* a-InGaZnO (In:Ga:Zn = 3:1:1), In atom (bonded to 5 O at 2.04 to 2.29 Å), defect-free, quenched sample 8: r2SCAN (remark: such values missed their lab check, which had only other elements; a learned potential made the glass) QCC C_Q for In-115 -195 MHz, η (EFG) 0.77
* amorphous In-Zn mixed oxide with a molar In-to-Zn ratio of 5:1, In atom (bonded to 5 O; 3.07 Å from the defect) at an O vacancy holding two H (charge +2; as one H on metal and a hydroxyl; the missing O was bonded to 3 In; nearest metals In at 1.9 Å, In at 2.2 Å, In at 2.7 Å, In at 3.1 Å and In at 3.3 Å): r2SCAN (remark: such values missed their lab check, which had only other elements; a learned potential made the glass; the sign means little, as η is near 1) QCC C_Q for In-115 -216 MHz, η (EFG) 0.92
* a-InGaZnO (In:Ga:Zn = 2:3:1), In atom (bonded to 4 O; to 5 O without the defect; 2.72 Å from the defect) at an O vacancy (charge 0; the missing O was bonded to 2 In and 2 Ga; nearest metals Ga at 1.7 Å, In at 1.9 Å, Ga at 2.6 Å, In at 2.7 Å and Ga at 3.6 Å): r2SCAN (remark: such values missed their lab check, which had only other elements; a learned potential made the glass) QCC C_Q for In-115 277 MHz, η (EFG) 0.36
* amorphous In-Zn mixed oxide with a molar In-to-Zn ratio of 2:1, In atom (bonded to 5 O and 1 H; to 6 O without the defect; 2.11 Å from the defect) at an O vacancy holding one H (charge +1; as H on metal; the missing O was bonded to 3 In and 1 Zn; nearest metals In at 2.1 Å, In at 2.2 Å, In at 2.5 Å, Zn at 2.7 Å and In at 3.6 Å): LAK on r2SCAN geometries (remark: such values missed their lab check, which had only other elements; a learned potential made the glass; includes a lasting rearrangement of the glass) QCC C_Q for In-115 165 MHz
* amorphous In-Ga-Zn oxide (In:Ga:Zn = 3:2:1), In atom (bonded to 6 O; 3.73 Å from the defect) at an O vacancy (charge +2; the missing O was bonded to 1 In, 1 Ga and 1 Zn; nearest metals In at 2.2 Å, Ga at 2.5 Å, Zn at 2.7 Å, Zn at 2.7 Å and In at 3.5 Å): LAK on r2SCAN geometries (remark: such values missed their lab check, which had only other elements; a learned potential made the glass; the sign means little, as η is near 1) QCC C_Q for In-115 59 MHz
* amorphous In-Ga mixed oxide with a molar In-to-Ga ratio of 2:1, In atom (bonded to 6 O at 2.09 to 2.58 Å), defect-free, quenched sample 6: r2SCAN (remark: such values missed their lab check, which had only other elements; a learned potential made the glass) QCC C_Q for In-115 249 MHz, η (EFG) 0.76
* a-InGaZnO (In:Ga:Zn = 10:1:1), In atom (bonded to 5 O; 3.01 Å from the defect) at an O vacancy holding one H (charge -1; as H on metal; the missing O was bonded to 3 In and 1 Ga; nearest metals In at 1.8 Å, Ga at 1.9 Å, In at 2.4 Å, In at 2.8 Å and In at 3.4 Å): LAK on r2SCAN geometries (remark: such values missed their lab check, which had only other elements; a learned potential made the glass; it may ionize in a larger cell; metals trap two of the electrons, and in HSE06 such forms are almost never as stable as charge +1) QCC C_Q for In-115 -162 MHz